Task: estimate the r2SCAN result for Zr3N2 (R-3m) (spin-orbit: if heavy).
Answer: phonon-limited resistivity at room temperature along the most conductive direction (r2SCAN, with any spin-orbit correction) 39.41 uOhm cm, r2SCAN electrical resistivity anisotropy ratio (max/min, including any SOC correction) 1.96, phonon-limited resistivity at 77 K from the Ziman formula (r2SCAN, including any spin-orbit correction) 6.17 uOhm cm, d ln ρe-ph/dT at room temperature (r2SCAN, SOC-corrected where applicable) 0.412 % per K, Drude momentum relaxation time of electrons at room temperature in r2SCAN, with any spin-orbit coupling correction included 10.2 fs and bare plasma frequency from the r2SCAN functional, after any correction for spin-orbit effects 2.86 eV

Task: estimate the r2SCAN result for Cd2 Ge1 P4 Si1 (I4̄).
Answer: atomic volume 21.8 A^3/atom

Q: What does Boltzmann transport at a constant relaxation time (r²SCAN's bands fitted to HSE06's, with spin-orbit coupling) give for BiTe (P-3m1)?
A: The Fermi surface complexity factor at room temperature for a hole concentration of 10²⁰ cm⁻³ is 3.7.

Q: What does r2SCAN give for Au2 Cs1 (Immm)?
A: The principal plasma energy ratio ħω_p,mid/ħω_p,max is 0.86, the solar absorption efficiency of a flat surface is 54 %, the −ε′/ε″ (1550 nm) is 2.48, the reflectance at 1550 nm is 70 % and the polarization contrast in reflectance at 1550 nm is 69 points.

Q: What does r2SCAN give for Al1 C1 Ca1 (R3̄m)?
A: The atomic volume is 16.8 A^3/atom.

Q: What does r²SCAN+U give for Ac2 Cu2 O5 (Pbam)?
A: The largest atomic magnetic moment is 0.64 μ_B and the net magnetization is 0.00 T.

Task: estimate the r2SCAN result for Al9 Sc2 Y1 (P4/mmm).
Answer: atomic volume 17.7 A^3/atom

Task: estimate the r2SCAN result for the (11-21) surface of Sc2TaB6 (P6/mmm).
Answer: workfunction 4.07 eV

Task: estimate the r2SCAN result for Ca4Tm9H4O8F15 (P63mc).
Answer: lowest mode Grüneisen parameter among Γ-point phonons above 50 cm⁻¹ -0.02, mode Grüneisen parameter of the highest-frequency zone-center phonon 1.59, pressure derivative of the highest zone-centre vibrational frequency 18.18 cm⁻¹ per GPa, frequency of the highest optical mode at q = 0 neglecting LO–TO splitting 1432 cm⁻¹, pressure derivative of the highest Raman-active phonon frequency 18.35 cm⁻¹ per GPa and bulk modulus under hydrostatic pressure 125 GPa

Task: estimate the r2SCAN result for Pb1 Zn11 (I4₁/amd) (remark: with spin-orbit coupling).
Answer: ΔE vs. competing phases 38 meV per atom

Q: What does r²SCAN, from the optical spectrum give for C1 Ca1 Lu3 O3 (Pm3̄m)?
A: The intraband plasma frequency is 4.30 eV.

Q: What does r2SCAN give for Pd1 Pt4 S5 (P4₂/m)?
A: The atomic volume is 18.7 A^3/atom.

Task: estimate the r2SCAN result for Au1 Cl6 Ge2 Rb1 (Pa3̄).
Answer: heat of formation -1.16 eV/atom

Q: What does r²SCAN+rVV10 give for As1 B3 Se2 (P3m1)?
A: The elastic shear modulus is 49 GPa and the E is 117 GPa.

Q: What does HSE06 give for BeB2O4 (Pc) (temperature: 300, grain: 20)?
A: The κL along the highest-κL direction (BTE, HSE06, 300 K) is 159.51 W m⁻¹ K⁻¹, the isotropic average of κl at room temperature in the absence of isotopic disorder (HSE06 Boltzmann transport calculation) is 140.55 W m⁻¹ K⁻¹, the 4ph share of the total scattering rate of heat-carrying phonons at room temperature (HSE06 phonon BTE) is 1.3 %, the phonon mean-free-path at a normalised accumulated thermal conductivity of 0.5 at room temperature (Peierls–Boltzmann equation, HSE06) is 235.2 nm, the 300 K lattice thermal conductivity (LTC) along a from the Peierls–Boltzmann equation using HSE06 is 117.29 W m⁻¹ K⁻¹ and the κ_lat along the b axis at room temperature from the phonon Boltzmann equation in HSE06 is 134.99 W m⁻¹ K⁻¹.

Q: What does r²SCAN+rVV10 give for Li3 O4 V1 (Pmn2₁)?
A: The heat of formation is -2.58 eV/atom.

Q: What does r2SCAN give for a Co1 Fe1 Ni2(103) slab (P4/mmm)?
A: The surface energy per unit area is 2.36 J/m2.

Q: What does AMSET (on HSE06's bands) give for Ca3 Pb1 Se4 (Pm3̄m) (wavelength: 980, thickness: 1000, diameter: 20, bias: 1, gap: HSE06, bands: hse06)?
A: The electron mobility in the photodiode is 664.5 cm2/V·s and the μp in the photodiode is 586.9 cm2/V·s.

Q: What does r2SCAN give for N12 Sc7 Ti4 (P1̄)?
A: The theoretical electronic band gap is 0.00 eV.

Q: What does r2SCAN give for the (001) surface of MgGa2O4 (Pnma)?
A: The E_vac − E_VBM is 7.14 eV.

Q: What does r2SCAN give for As2 Ga1 Si5 Sr1 Zn1 (P3̄m1)?
A: The atomic volume is 21.7 A^3/atom.

Task: estimate the HSE06 result for Be2 Ge3 O8 (C2/m).
Answer: theoretical electronic band gap 4.86 eV

Task: estimate the r²SCAN+rVV10 result for As1 Cd2 Sb1 (Pca2₁).
Answer: atomic volume 26.1 A^3/atom

Task: estimate the r2SCAN result for Ag3Cd2In (P-3m1).
Answer: density 9.63 g/cm^3, ΔE vs. competing phases 22 meV per atom, atomization energy per atom 2.23 eV/atom and N(EF) 0.22 per eV per atom

Task: estimate the PBEsol result for Au2 B1 Zr4 (Fd3̄m).
Answer: total magnetic moment per atom 0.00 μB/atom

Q: What does an independent-particle absorption spectrum (r²SCAN, shifted to HSE06's gap) give for Ge1 N4 Ti1 Zn2 (Pc) (gap: HSE06, wavelength: 589, thickness: 500)?
A: The theoretical absorption onset relative to the band gap is 0.30 eV, the optical constant n at 589 nm is 2.50 and the optical anisotropy Δn (589 nm) is 0.048.

Task: estimate the r²SCAN+rVV10 result for Al1 Ga1 Te2 (R3m).
Answer: elastic shear modulus 16 GPa and E 41 GPa

Q: What does r2SCAN give for Ni3Sb (Pm-3m)?
A: The heat of formation is -0.09 eV/atom.
When Ni3Sb (δ, Pmmn) is measured, the formation enthalpy is -75.3 kJ/mol, or -0.195 eV/atom.

Task: estimate the isotropic Eliashberg theory in r²SCAN result for La3 Si8 Y1 (P4̄m2) (spin-orbit: if heavy).
Answer: superconducting Tc within the isotropic approximation to Eliashberg theory 2.5 K

Q: What does r²SCAN, from the Fermi surface give for LuTaC2 (R-3m)?
A: The mean plasma energy ħω_p is 3.57 eV.

Task: estimate the r2SCAN result for Au1 Cs2 O4 P1 (Cc).
Answer: atomic volume 23.1 A^3/atom

Q: What does r2SCAN give for Al1 C2 Cs1 N4 (Fdd2)?
A: The elastic shear modulus is 3 GPa and the E is 10 GPa.